Task: estimate the HSE06 result for a (010) film of FePd5 (about 11 Å thick, with Cu for the outermost Pd).
Answer: magnetic moment 0.67 μB per atom

Q: What does HSE06+D3 give for a two-dimensional structure of PoHgSe2 (space group C2/m) (4 layers)?
A: The electron effective mass is 0.26 electron masses.

Task: estimate the PBEsol result for Sc2SbBi (space group Pbcm).
Answer: bulk modulus 68 GPa

Task: estimate the PBEsol result for Ba4PdAg3 (space group Pmm2).
Answer: density of states within about 0.4 eV of the Fermi level 0.687 states/eV per atom

Task: estimate the r2SCAN result for the (110) face of ZrNH (space group F-43m) (3.5 Å film).
Answer: theoretical smallest direct gap 3.283 eV

Q: What does r2SCAN give for Co substituting for Pd in B19 TiPd (space group Pmma) (6.25% Co)?
A: The density of states within about 0.4 eV of the Fermi level is 1.061 states/eV per atom.

Task: estimate the r2SCAN+SOC result for the (010) face of orthorhombic iridium monosilicide (4.9 Å film).
Answer: density of states within about 0.2 eV of the Fermi level 0.386 states/eV per atom

Q: What does r2SCAN give for SnSiO4 (space group P6_3mc)?
A: The formation energy is -2.18 eV per atom.